| crystal | symmetry | system | functional | remark | result |
|---|---|---|---|---|---|
| BiSb2I9Br6Cl18 | P-1 | - | rev-vdW-DF2 | - | magnetic moment 0.00 μB per atom |
| Hf2 Ni1 S4 | C2/m | - | r²SCAN | - | magnetic moment 0.00 μB per atom |
| Hf1 Mg1 N3 Sc1 | C2/m | - | HSE06 | - | calculated E_g^dir 2.42 eV; calculated band-gap energy (incl. SOC) 1.60 eV |
| Li5 Na1 Nb2 O24 Si8 | P1 | - | r²SCAN | - | formation energy -2.85 eV atom⁻¹ |
| C6 N1 Nb14 Se7 Te7 | P3 | - | r2SCAN+rVV10 | - | formation energy -0.78 eV atom⁻¹ |
| Ba1 La3 Sb2 Te4 Y2 | P4/mmm | - | r2SCAN+rVV10 | - | V/N 33.8 Å3/atom |
| Li10 Ni9 O24 Ta4 | P1 | - | r²SCAN | - | shear modulus 87 GPa; modulus of elasticity in tension 217 GPa |
| Au3 Ge1 Te4 | I-42m | - | r2SCAN+rVV10 | - | shear modulus 14 GPa; modulus of elasticity in tension 40 GPa |
| In1 O4 Sb1 | P4/m | - | r²SCAN | - | magnetic moment 0.00 μB per atom |
| Al2 N3 Pr1 | Cmc21 | - | r²SCAN | - | V/N 13.1 Å3/atom |
| Cd2 F6 Mg2 O1 | Fd-3m | (111) face | r2SCAN+rVV10 | may be polar | surface formation energy 1.30 J m-2 |
| Co16Si7BP8 | P1 | (10-2) surface, no spin | r²SCAN | - | surface formation energy 2.18 J m-2 |
| Ni2 Pt1 Si6 | Immm | - | LDA | - | theoretical density 6.45 g/cc; E_compound − E_competing phases 13 meV atom⁻¹; electronic DOS g(E_F) 0.29 per eV per atom |
| Ba6 Bi2 Pd1 | P-62m | - | r2SCAN+rVV10 | the magnetic order is undecided | maximum magnetic moment on an individual atom 0.06 μB; μ_0M 0.03 T; magnitude of the spin polarization at the Fermi level 5 %; min(E_non-FM) − E_FM 2 meV per magnetic atom |
| Ba1 Hf1 Se3 | Pnma | (100) face | r2SCAN+rVV10 | - | ionization potential (IP) 5.93 eV |
| Ge1 Ni8 Si12 Zn3 | Imm2 | - | r²SCAN | - | theoretical density 5.61 g/cc; E_compound − E_competing phases 20 meV atom⁻¹; cohesive energy 4.57 eV atom⁻¹; electronic DOS g(E_F) 0.23 per eV per atom |
| Li2MgO2 | P-3m1 | - | r²SCAN | - | theoretical density 2.77 g/cc; E_compound − E_competing phases 31 meV atom⁻¹; cohesive energy 4.45 eV atom⁻¹ |
| Os1 Re7 | Fm-3m | (110) face | r²SCAN | - | electron work function 4.55 eV |
| Ca1 Li1 Lu31 O46 | P1 | - | r²SCAN | - | bulk elastic modulus 151 GPa |
| Ba1 Na1 O6 Sb1 Sn1 | F-43m | (110) face | r²SCAN | - | surface formation energy 1.42 J m-2 |
| Co2 Ge3 | C2/c | (100) face | r²SCAN | - | surface formation energy 1.20 J m-2 |
| Ca2 Mn1 Mo1 O6 | P21/c | - | r2SCAN+U | - | bulk elastic modulus 142 GPa |
| Ba2RhPd | P-3m1 | (10-10) surface | r²SCAN | - | surface formation energy 0.53 J m-2 |
| Al2 C35 O1 Si34 | Pmm2 | - | the study of doping limits (r2SCAN, against HSE06's band edges) | - | p-type Fermi-level pinning energy above the valence-band maximum 0.67 eV; depth of the n-type pinning level below the bottom of the conduction band 0.58 eV; min(n-type doping limit below CBM, p-type doping limit above VBM) 0.58 eV |